Simulation summary

Task: estimate the rev-vdW-DF2 result for GeBiSb3Te7 (space group No. 156) (+1% biaxial strain in the (0001) plane).
Answer: E_strain 1.321 meV/atom and mean in-plane stress σ_∥ (positive = tensile) 0.673 GPa

Q: What does rev-vdW-DF2 give for 1T-hafnium diselenide (space group No. 164) (-4.5% biaxial strain in the (0001) plane, other dimensions held)?
A: The E_strain is 50.01 meV/atom and the mean in-plane stress σ_∥ (positive = tensile) is -7.412 GPa.

Q: What does PET-OMat-S (machine-learned potential) give for FeLi2O3 (space group No. 36) (-1% biaxial strain in the (100) plane)?
A: The E_strain is 0.863 meV/atom and the mean in-plane stress σ_∥ (positive = tensile) is -1.225 GPa.

Q: What does PBE give for In2PAs (space group No. 8) (+2% uniaxial strain along [100], other dimensions held)?
A: The E_strain is 3.265 meV/atom and the uniaxial stress (+ tensile, − compressive) is 1.856 GPa.

Task: estimate the rigid-ion Morse (force field) result for perovskite magnesium metagermanate (+1% biaxial strain in the (001) plane, other dimensions held).
Answer: E_strain 3.052 meV/atom and mean in-plane stress σ_∥ (positive = tensile) 5.080 GPa

Q: What does MEAM (force field) give for CoFe3 (space group No. 65) (+1.6% uniaxial strain along [100], other dimensions held)?
A: The E_strain is 2.094 meV/atom and the uniaxial stress (+ tensile, − compressive) is 3.582 GPa.

Task: estimate the PET-OMat-S (machine-learned potential) result for rock-salt tantalum carbide (-3% uniaxial strain along [111]).
Answer: E_strain 11.21 meV/atom and uniaxial stress (+ tensile, − compressive) -10.90 GPa

Task: estimate the r²SCAN result for CuYOS (space group No. 25) (+2.4% biaxial strain in the (001) plane).
Answer: E_strain 11.74 meV/atom and mean in-plane stress σ_∥ (positive = tensile) 4.724 GPa